DFT results

According to DFT-HSE06, interstitial H near the interface of nitrided SiO2 on 4H-SiC(11-20) (3.7 Å into the 4H-SiC from interface 1, bonded to 1 C + 1 Si at charge +1, bonded to 3 Si at charge -1) (remark: one site in one model; a metastable level; this method missed its lab check; includes rebonding) has an optical transition level for charge 0 → +1 above E_V of 4H-SiC of 1.61 eV, a relaxation energy after the vertical transition from charge 0 to +1 of 0.88 eV and a ΔQ between the relaxed geometries of charge states +1 and 0 of 4.7 amu^½ Å.

At the DFT-HSE06 level, the C interstitial near the Al₂O₃/4H-SiC(0001) interface (d = 4.0 Å into a-Al₂O₃, interface 2 (4H-SiC C face, (0001̄)), 1Al+2O bonded at charge +2, 5Al bonded at charge -4) (remark: one site in one model; the glass itself may hold the carrier; includes a wider rearrangement of the stack; the defect moves or rebonds away from this site; its depth differs with its charge; this method missed its lab check; includes rebonding) shows an optical transition level for charge -3 → -4 above E_V of 4H-SiC of 4.18 eV, a relaxation energy after the vertical transition from charge -3 to -4 of 1.40 eV, an optical transition level for charge -4 → -3 above E_V of 4H-SiC of 0.89 eV, a relaxation energy after the vertical transition from charge -4 to -3 of 1.89 eV and a ΔQ between the relaxed geometries of charge states -3 and -4 of 11.9 amu^½ Å.